Calculated properties

Gd$_{2}$RuPt (P4/mmm) / r²SCAN+rVV10 / volume: 21 Å³/atom
Cu$_{2}$CdGeTeS$_{3}$ (Cm) / Boltzmann equation in r²SCAN / share of the lattice thermal conductivity that is tunnelling between modes in r2SCAN at 300 K: 2.56 % / ratio of the best direction's lattice thermal conductivity to the worst's at 300 K by the Boltzmann equation in r2SCAN: 1.22 / lattice thermal conductivity in its worst direction at 300 K by the Boltzmann equation in r2SCAN: 3.22 W/(m K) / mean width of the phonons, as a share of their frequency, in r2SCAN at 300 K: 2.9 % / mean lattice thermal conductivity at 300 K by the Boltzmann equation in r2SCAN: 3.59 W/(m K)
SrPtO3 (Cmcm), temperature: 300 / DFT-HSE06 / lattice thermal conductivity in its best direction at 300 K by the Boltzmann equation in HSE06: 51.40 W/(m K) / mean lattice thermal conductivity with one isotope of each element at 300 K by the Boltzmann equation in HSE06: 29.49 W/(m K) / share of the heat-carrying phonons' scattering that is by four-phonon collisions at 300 K by the Boltzmann equation in HSE06: 5.0 % / free path beyond which half of the heat is carried at 300 K by the Boltzmann equation in HSE06: 53.8 nm / lattice thermal conductivity along a at 300 K by the Boltzmann equation in HSE06: 51.40 W/(m K) / lattice thermal conductivity along b at 300 K by the Boltzmann equation in HSE06: 12.78 W/(m K)
normal spinel CoGa$_{2}$O$_{4}$ / r²SCAN+U, with HSE06's ε∞ / static dielectric constant: 10 [measured: static permittivity = 9.2 (spinel)]